Computed values

compound & symmetry & functional & result \\
\hline
In$_2$ScYN$_4$ & #123 & PET-OMat-S (machine-learned potential) & formation energy per atom -0.74 eV per atom \\
ZnAuTi$_4$C$_2$ & #187 & PBEsol & formation energy per atom -0.65 eV per atom \\
MgCd4ZnSe6 & P3m1 & PBEsol & formation energy per atom -0.68 eV per atom \\
Ni$_2$PtIrGe$_2$ & #99 & PBEsol & K$_0$ 225 GPa \\